Calculated properties

* TiGeO4 (space group No. 12): HSE06 lattice constant a 10.04 Å, lattice parameter b 3.752 Å, cell parameter along the c axis 7.435 Å, mass per unit volume 4.717 g/cm^3, mean nearest-neighbour distance 1.890 Å, cell angle beta (conventional cell) 111.9 degrees